According to r²SCAN+U, CoAsO4 in Cmcm (element: Li) has an average Li binding energy at interstitial sites of 4.26 eV per atom, an average lithium insertion voltage of 4.26 V, a volumetric strain ΔV/V_0 due to filling with Li of 8.5 %, a moles of Li atoms taken up per mole of host formula units of 1 and a ΔE vs. competing phases (Li-filled host) of -26 meV per atom. At the r²SCAN+rVV10 level, Ba₃Ge₄C₂ in Ibam shows a ρ_calc of 4.98 g cm⁻³, an energy relative to competing phases of 68 meV per atom and a cohesive energy (E_coh) of 4.74 eV per atom. At the r2SCAN level, LiMnN in P2₁/c shows a maximum local magnetic moment of 2.67 μ_B, a volume magnetization μ_0M of 0.00 T, an abs(P(E_F)) of 0.0 % and an energy advantage of parallel spin alignment over the best alternative arrangement of -336.3 meV per magnetic atom. According to HSEsol, InAl2P3 in Cmc21 has a calculated electronic band gap of 2.46 eV.